Calculated properties

We ran DFT (r2SCAN) on Cu4AuZn in #12 (slab: large) and found that its energy of sulfur adsorption with the regularized-restored SCAN (r²SCAN) functional is -1.31 eV and its r²SCAN adsorption energy difference ΔE_H* − ΔE_S* is 1.11 eV.
We ran DFT (r2SCAN) on the (0001) surface of D019 Fe3Ga in P63/mmc (slab: large) and found that its energy of sulfur adsorption with the regularized-restored SCAN (r²SCAN) functional is -2.01 eV.
We ran DFT (r2SCAN) on the (010) facet of CoPd2Te2 in #72 (slab: large) and found that its energy of sulfur adsorption with the regularized-restored SCAN (r²SCAN) functional is 1.014 eV.
We ran DFT (r2SCAN) on the (100) surface of Ru2O5 in C2/c (slab: large) and found that its energy of sulfur adsorption with the regularized-restored SCAN (r²SCAN) functional is -1.43 eV.